Q: What does rVV10 give for TiPt2Se5Te [Cm] (at 3 GPa)?
A: The calculated band-gap energy is 0.0 eV.

Task: estimate the PBEsol+DMFT result for orthorhombic RhGeO₄ [Cmmm] (+2% uniaxial strain along [010]).
Answer: calculated band-gap energy 0.0 eV

Task: estimate the HLE17 result for cubic ZrOsIrAl [F4̄3m] (on the lattice of TiOsIrAl).
Answer: calculated band-gap energy 0.0 eV

Task: estimate the HSE06 result for hexagonal Sc₃CuZn₃Si₂ [P6̄2m].
Answer: calculated band-gap energy 0.0 eV